First-principles data

Formula & Symmetry & System & Functional & Result \\
\hline
trigonal CaO6PdTe & P-31c, trigonal & (0001) surface & r2SCAN & VBM depth below vacuum 4.8 eV \\
antiperovskite Co3NPd & - & (100) surface & r2SCAN & surface energy γ 2.0 J/m² \\
cubic Ir29W3 & Pm-3m, cubic & no spin & r2SCAN & density ρ 22.21 g/cm3; atomization energy per atom 7.31 eV/atom; electronic density of states at the Fermi level N(E_F) 0.77 per eV per atom \\
orthorhombic BaIrO2 & Cmcm, orthorhombic & (110) surface & RPBE & energy of hydrogen adsorption with the revised Perdew–Burke–Ernzerhof (RPBE) functional 0.21 eV; energy of oxygen adsorption with the revised Perdew–Burke–Ernzerhof (RPBE) functional 1.48 eV; RPBE adsorption energy difference E_ads(H) − E_ads(O) -1.27 eV \\